Calculated properties

## an isolated pair of neutral Se and W atoms, lowest electronic state found, spin-unrestricted
scalar-relativistic r²SCAN results
remark: spin-contaminated, so the true ground state's may differ
net number of unpaired spins (1.3 Å apart): 0.00
net number of unpaired spins (1.4 Å apart): 0.00
net number of unpaired spins (1.5 Å apart): 0.00
net number of unpaired spins (1.6 Å apart): 0.00
net number of unpaired spins (1.8 Å apart): 0.00
net number of unpaired spins (2 Å apart): 0.00

## an isolated pair of neutral Y and Sb atoms, lowest electronic state found, spin-unrestricted
scalar-relativistic r²SCAN results
remark: spin-contaminated, so the true ground state's may differ
net number of unpaired spins (0.45 Å apart): 0.00
net number of unpaired spins (1.8 Å apart): 0.00
net number of unpaired spins (2 Å apart): 0.00

## free pair of neutral iron and tantalum atoms, lowest electronic state found, spin-unrestricted
scalar-relativistic r²SCAN results
net number of unpaired spins (0.7 Å apart): 3
net number of unpaired spins (0.8 Å apart): 1
net number of unpaired spins (0.9 Å apart): 1
net number of unpaired spins (1 Å apart): 1
net number of unpaired spins (1.1 Å apart): 1
net number of unpaired spins (1.2 Å apart): 1

## an isolated pair of neutral O and F atoms, lowest electronic state found, spin-unrestricted
scalar-relativistic r²SCAN results
net number of unpaired spins (0.07 Å apart): 1
net number of unpaired spins (0.1 Å apart): 1
net number of unpaired spins (0.125 Å apart): 1
net number of unpaired spins (0.15 Å apart): 1
net number of unpaired spins (0.2 Å apart): 1
net number of unpaired spins (0.25 Å apart): 3

## free pair of neutral iron and yttrium atoms, lowest electronic state found, spin-unrestricted
scalar-relativistic r²SCAN results
net number of unpaired spins (1.2 Å apart): 1
net number of unpaired spins (1.3 Å apart): 1
net number of unpaired spins (1.4 Å apart): 1
net number of unpaired spins (1.5 Å apart): 1
net number of unpaired spins (1.6 Å apart): 1

## free pair of neutral iron and tellurium atoms, lowest electronic state found, spin-unrestricted
scalar-relativistic r²SCAN results
net number of unpaired spins (0.7 Å apart): 2
net number of unpaired spins (0.8 Å apart): 0.00
net number of unpaired spins (0.9 Å apart): 0.00
net number of unpaired spins (1 Å apart): 2
net number of unpaired spins (1.1 Å apart): 2
net number of unpaired spins (1.2 Å apart): 2

## free pair of neutral boron and cobalt atoms, lowest electronic state found, spin-unrestricted
scalar-relativistic LDA results
remark: unlike r2SCAN's
net number of unpaired spins (1.4 Å apart): 0.00

## free pair of neutral carbon and xenon atoms, lowest electronic state found, spin-unrestricted
scalar-relativistic r²SCAN results
net number of unpaired spins (0.45 Å apart): 2
net number of unpaired spins (0.5 Å apart): 2
net number of unpaired spins (0.6 Å apart): 0.00
net number of unpaired spins (0.7 Å apart): 0.00
net number of unpaired spins (0.8 Å apart): 0.00
net number of unpaired spins (0.9 Å apart): 2